Computed values

We ran r²SCAN on Ta₃VO in Cm and found that its max. atomic moment is 0.87 μB, its magnetisation μ_0M is 0.00 T, its absolute value of the spin polarization at E_F is 0.00 % and its energetic preference for ferromagnetism over the lowest-lying alternative ordering is -28 meV per magnetic atom. When Cu₃MgO₄ in P4₂/m is calculated with r²SCAN+U, the volume per atom is 10.1 Å³ per atom.